Computed values

Calculations on La3IrC4(100) in C2/m, No. 12 with r²SCAN+rVV10 yield a specific surface energy of 1.32 J/m².

With r2SCAN, we obtain for the (100) surface of Ru2HfSi in Fm-3m a specific surface energy of 2.70 J/m².

Calculations on Mn2C(001) in I4_1/amd, No. 141 with r2SCAN yield a specific surface energy of 1.49 J/m².

Calculations on Ir6BeGa4Al(11-1) in C2/m, No. 12 with r2SCAN yield a specific surface energy of 1.75 J/m².

With r2SCAN, we obtain for Li2NiAl(210) in F-43m, No. 216 (spin polarisation off) a specific surface energy of 1.14 J/m².

With r2SCAN, we obtain for TlAgMgCdSe4(100) in P222_1, No. 17 a specific surface energy of 0.41 J/m².

Calculations on Ta7WSi16(001) in F222, No. 22 (alternative termination) with r2SCAN yield a specific surface energy of 2.40 J/m².

Calculations on LiMgNi3Al2(001) in I4mm, No. 107 (spin polarisation off) with r2SCAN yield a specific surface energy of 0.52 J/m².